At the r²SCAN level, Ca2Si5N8 [#9] (remark: signs depend on the cell's orientation) shows a piezoelectric constant e11 of -0.03 C m⁻², a piezoelectric constant e12 of -0.06 C m⁻², a piezoelectric constant e13 of -0.06 C m⁻², a piezoelectric constant e15 of -0.05 C m⁻², a piezoelectric constant e24 of 0.00 C m⁻² and a piezoelectric constant e26 of 0.08 C m⁻².

At the r2SCAN and HSE06 level, defect chalcopyrite manganese thiogallate (remark: signs depend on the cell's orientation) shows a piezoelectric constant e14 of -0.10 C m⁻², a piezoelectric constant e15 of 0.00 C m⁻², a piezoelectric constant e31 of -0.03 C m⁻² and a piezoelectric constant e36 of -0.19 C m⁻².

According to r2SCAN+rVV10 and r2SCAN, KPrSiS4 [P21] (remark: signs depend on the cell's orientation) has a piezoelectric constant e34 of -0.05 C m⁻² and a piezoelectric constant e36 of 0.04 C m⁻².

At the r²SCAN level, CuTb3SiS7 [#173] (remark: signs depend on the cell's orientation) shows a piezoelectric constant e14 of -0.08 C m⁻², a piezoelectric constant e15 of -0.28 C m⁻², a piezoelectric constant e31 of -0.43 C m⁻² and a piezoelectric constant e33 of 1.35 C m⁻².

According to r2SCAN+U and HSE06, MnSrBaO4 [#107] (remark: signs depend on the cell's orientation) has a piezoelectric constant e15 of -0.02 C m⁻², a piezoelectric constant e31 of -0.10 C m⁻² and a piezoelectric constant e33 of -0.93 C m⁻².

According to r²SCAN, RhGeS [#4] (remark: signs depend on the cell's orientation) has a piezoelectric constant e34 of -0.08 C m⁻² and a piezoelectric constant e36 of 0.04 C m⁻².

According to r²SCAN, La2O5Se [#7] (remark: signs depend on the cell's orientation) has a piezoelectric constant e11 of 0.93 C m⁻², a piezoelectric constant e12 of 1.04 C m⁻², a piezoelectric constant e13 of 0.63 C m⁻², a piezoelectric constant e15 of 0.32 C m⁻², a piezoelectric constant e24 of 0.08 C m⁻² and a piezoelectric constant e26 of 0.12 C m⁻².

According to r²SCAN, Pt4Ti2ZrSb4 [#121] (remark: signs depend on the cell's orientation) has a piezoelectric constant e14 of -0.21 C m⁻² and a piezoelectric constant e36 of -0.17 C m⁻².

At the r2SCAN+rVV10 and r2SCAN level, SnAg2BaSe2S2 [#5] (remark: signs depend on the cell's orientation) shows a piezoelectric constant e14 of -0.02 C m⁻², a piezoelectric constant e16 of 0.17 C m⁻², a piezoelectric constant e21 of 0.30 C m⁻², a piezoelectric constant e22 of 0.13 C m⁻², a piezoelectric constant e23 of 0.02 C m⁻² and a piezoelectric constant e25 of -0.01 C m⁻².

According to r²SCAN, HgCu2SiTe2S2 [#5] (remark: signs depend on the cell's orientation) has a piezoelectric constant e34 of -0.11 C m⁻² and a piezoelectric constant e36 of -0.31 C m⁻².

At the r2SCAN+rVV10 and r2SCAN level, C16H14K2N6O5 [C2] (remark: signs depend on the cell's orientation) shows a piezoelectric constant e34 of 0.00 C m⁻² and a piezoelectric constant e36 of -0.01 C m⁻².

At the r2SCAN+rVV10 and r2SCAN level, ordered Mg0.4Cd0.6Se [#119] (remark: signs depend on the cell's orientation) shows a piezoelectric constant e15 of -0.22 C m⁻² and a piezoelectric constant e31 of -0.25 C m⁻².

At the r²SCAN level, BeHgS2 [#31] (remark: signs depend on the cell's orientation) shows a piezoelectric constant e15 of 0.08 C m⁻², a piezoelectric constant e24 of -0.47 C m⁻², a piezoelectric constant e31 of 0.27 C m⁻², a piezoelectric constant e32 of 0.03 C m⁻² and a piezoelectric constant e33 of 0.06 C m⁻².

According to r²SCAN, ordered GaSb0.5P0.5 [#122] (remark: signs depend on the cell's orientation) has a piezoelectric constant e14 of 0.23 C m⁻² and a piezoelectric constant e36 of 0.23 C m⁻².

At the r²SCAN level, Bi2MgTiO6 [R3] (remark: signs depend on the cell's orientation) shows a piezoelectric constant e11 of -0.15 C m⁻², a piezoelectric constant e14 of 0.92 C m⁻², a piezoelectric constant e15 of 2.97 C m⁻², a piezoelectric constant e22 of 1.96 C m⁻², a piezoelectric constant e31 of 2.39 C m⁻² and a piezoelectric constant e33 of 3.13 C m⁻².

At the r²SCAN level, Tl2CuAsO4 [P21] (remark: signs depend on the cell's orientation) shows a piezoelectric constant e34 of -0.02 C m⁻² and a piezoelectric constant e36 of -0.11 C m⁻².

According to r²SCAN, Ga5As3S3 [#25] (remark: signs depend on the cell's orientation) has a piezoelectric constant e15 of -0.31 C m⁻², a piezoelectric constant e24 of -0.15 C m⁻², a piezoelectric constant e31 of -0.18 C m⁻², a piezoelectric constant e32 of 0.06 C m⁻² and a piezoelectric constant e33 of 0.01 C m⁻².

According to r2SCAN+rVV10 and r2SCAN, ordered Mg0.5Hg0.5Se [#122] (remark: signs depend on the cell's orientation) has a piezoelectric constant e14 of 0.28 C m⁻² and a piezoelectric constant e36 of 0.29 C m⁻².

According to r²SCAN, Pt4Ti2HfSb4 [#121] (remark: signs depend on the cell's orientation) has a piezoelectric constant e14 of -0.20 C m⁻² and a piezoelectric constant e36 of -0.15 C m⁻².

At the r²SCAN level, NaCaBe2B2O6F [#9] (remark: signs depend on the cell's orientation) shows a piezoelectric constant e11 of -0.13 C m⁻², a piezoelectric constant e12 of 0.01 C m⁻², a piezoelectric constant e13 of 0.01 C m⁻², a piezoelectric constant e15 of -0.23 C m⁻², a piezoelectric constant e24 of 0.23 C m⁻² and a piezoelectric constant e26 of -0.07 C m⁻².

According to r2SCAN+U and HSE06, nickel aluminate [#91] (remark: signs depend on the cell's orientation) has a piezoelectric constant e14 of 0.03 C m⁻².

According to r2SCAN+rVV10 and r2SCAN, ordered SnTe0.25S0.75 [#6] (remark: signs depend on the cell's orientation) has a piezoelectric constant e11 of 0.41 C m⁻², a piezoelectric constant e12 of 0.19 C m⁻², a piezoelectric constant e13 of -0.26 C m⁻², a piezoelectric constant e15 of 0.11 C m⁻², a piezoelectric constant e24 of -0.06 C m⁻² and a piezoelectric constant e26 of 0.30 C m⁻².

At the r2SCAN+rVV10 and r2SCAN level, P-copper tungsten sulfide (remark: signs depend on the cell's orientation) shows a piezoelectric constant e14 of 0.03 C m⁻² and a piezoelectric constant e36 of 0.08 C m⁻².

At the r²SCAN level, LaVN3 [P1] (remark: signs depend on the cell's orientation) shows a piezoelectric constant e11 of 0.96 C m⁻², a piezoelectric constant e12 of -0.34 C m⁻², a piezoelectric constant e13 of 0.33 C m⁻², a piezoelectric constant e14 of -0.15 C m⁻², a piezoelectric constant e15 of -0.90 C m⁻² and a piezoelectric constant e16 of 1.27 C m⁻².

According to r²SCAN, CdLi2GeO4 [#31] (remark: signs depend on the cell's orientation) has a piezoelectric constant e15 of 0.36 C m⁻², a piezoelectric constant e24 of 0.40 C m⁻², a piezoelectric constant e31 of 0.57 C m⁻², a piezoelectric constant e32 of 0.50 C m⁻² and a piezoelectric constant e33 of -1.01 C m⁻².

According to r2SCAN+U and HSE06, Sc2VMoO6 [R3] (remark: signs depend on the cell's orientation) has a piezoelectric constant e11 of -0.09 C m⁻², a piezoelectric constant e14 of -0.12 C m⁻², a piezoelectric constant e15 of -0.79 C m⁻², a piezoelectric constant e22 of -0.45 C m⁻², a piezoelectric constant e31 of -0.15 C m⁻² and a piezoelectric constant e33 of 0.40 C m⁻².

According to r²SCAN, InGa2N3 [Cc] (remark: signs depend on the cell's orientation) has a piezoelectric constant e11 of 0.39 C m⁻², a piezoelectric constant e12 of -0.45 C m⁻², a piezoelectric constant e13 of 0.01 C m⁻², a piezoelectric constant e15 of 0.26 C m⁻², a piezoelectric constant e24 of 0.25 C m⁻² and a piezoelectric constant e26 of -0.42 C m⁻².

At the r²SCAN level, Al5P3Se3 [#25] (remark: signs depend on the cell's orientation) shows a piezoelectric constant e15 of 0.08 C m⁻², a piezoelectric constant e24 of 0.20 C m⁻², a piezoelectric constant e31 of 0.03 C m⁻², a piezoelectric constant e32 of 0.11 C m⁻² and a piezoelectric constant e33 of 0.01 C m⁻².

According to r2SCAN+U and HSE06, V4O7F5 [#1] (remark: signs depend on the cell's orientation) has a piezoelectric constant e21 of -1.11 C m⁻², a piezoelectric constant e22 of 0.48 C m⁻², a piezoelectric constant e23 of 0.46 C m⁻², a piezoelectric constant e24 of -1.34 C m⁻², a piezoelectric constant e25 of 0.79 C m⁻² and a piezoelectric constant e26 of 0.48 C m⁻².

According to r2SCAN+rVV10 and r2SCAN, ordered CuGaTe1.5S0.5 [#5] (remark: signs depend on the cell's orientation) has a piezoelectric constant e14 of -0.08 C m⁻², a piezoelectric constant e16 of 0.08 C m⁻², a piezoelectric constant e21 of 0.14 C m⁻², a piezoelectric constant e22 of 0.05 C m⁻², a piezoelectric constant e23 of 0.02 C m⁻² and a piezoelectric constant e25 of -0.08 C m⁻².

According to r²SCAN, ZrZnSr2S5 [#36] (remark: signs depend on the cell's orientation) has a piezoelectric constant e15 of 0.07 C m⁻², a piezoelectric constant e24 of -0.06 C m⁻², a piezoelectric constant e31 of 0.13 C m⁻², a piezoelectric constant e32 of 0.27 C m⁻² and a piezoelectric constant e33 of 0.46 C m⁻².

According to r2SCAN+U and HSE06, FeCoCaF6 [#102] (remark: signs depend on the cell's orientation) has a piezoelectric constant e15 of 0.10 C m⁻², a piezoelectric constant e31 of 0.00 C m⁻² and a piezoelectric constant e33 of 0.02 C m⁻².